| crystal | space group | case | theory | result |
|---|---|---|---|---|
| Ba2CaNbO6 | C2/m | -1.5% uniaxial strain along [100] | DFT-r2SCAN | lattice constant a 10.25 Å; lattice constant b 6.012 Å; lattice constant c 6.024 Å; density 5.479 g/cm³; mean distance to the nearest neighbour 2.165 Å; shortest distance from Nb to its first shell of neighbours 1.982 Å |
| L12 Cu3Ag | Pm-3m | - | EAM (force field) | volume 13.5 Å³ per atom |
| PtRbO6I | P312, trigonal | biaxial ε_∥ = +0.8%, (11-20) plane | DFT-r2SCAN | volume 16.8 Å³ per atom |
| Zn2HgCdTe4 | Amm2, orthorhombic | - | DFT-r2SCAN | lowest optical phonon at the zone centre (negative if imaginary) 23.55 cm⁻¹; mean lattice thermal conductivity at 300 K 2.460 W/(m K); mean lattice thermal conductivity at 300 K with a single isotope of each element 2.493 W/(m K) |